Computed values

an O vacancy with added N near the interface of amorphous SiO2 on amorphous InGaZnO4, 0.3 Å into the amorphous SiO2 from interface 1 / r2SCAN (remark: one site in one model; shallow levels aren't counted; includes a wider rearrangement of the stack) / equilibrium charge state for E_F = E_VBM of a-InGaZnO4 3 e / stable charge state at the CBM of amorphous InGaZnO4 -1 e